First-principles data

| Compound | Space group | Theory | Result |
|---|---|---|---|
| MnTiO4 | Cmmm | HSE06, on the structure from r²SCAN+U | electronic permittivity in HSE06 7.18 |
| CaYAlGe2 | Pnma | PBEsol | energy of formation -0.69 eV per atom |
| Co6Al5Si | Cmmm | r2SCAN | net moment 0.00 μB per atom |
| L12-ordered Cu3Ag | - | anisotropic Eliashberg theory in r²SCAN | superconducting temperature by anisotropic Eliashberg theory in r2SCAN, with any correction for spin-orbit coupling 0.0 K |
| Ta2Zn3Ga14Ge | R-3m | r2SCAN | density 8.05 g/cm³; energy above competing phases 160 meV/atom; cohesive energy 3.13 eV/atom; states at Fermi level 0.37 per eV per atom |
| titanium niobate | P1 | HSE06 | energy of formation -2.89 eV per atom |
| MgZr2N3 | Pnma | r2SCAN | net moment 0.00 μB per atom |
| Gd2SbO2 | Cmce | r2SCAN | energy of formation -2.90 eV per atom |